Calculated properties

a bilayer of H-MoSTe (S-Mo-Te from the bottom) on WSe2 in AbA BcB stacking (sites lettered from the bottom, anions in capitals, strained to a common lattice) was studied in rev-vdW-DF2 (remark: not checked against measurements), where its valence band maximum relative to the vacuum above equals -3.882 eV and its conduction band minimum relative to the vacuum above equals -3.525 eV.